Calculated properties

When monoclinic Sr₂Hf₃O₈ (space group C2/m) is calculated with PBEsol, the reciprocal of the direction-averaged inverse hole effective mass is 2.548 m_e, the Hill-averaged shear modulus GH is 50.15 GPa, the E_VRH is 131.7 GPa, the Poisson's ratio (Voigt–Reuss–Hill average) is 0.313 and the aggregate compressional wave velocity VP is 5.065 km/s. When rhombohedral Sr₄SnTe₅ (space group R-3m) is calculated with SOGGA (remark: doubtful), the effective mass of electrons is 0.24 m_e.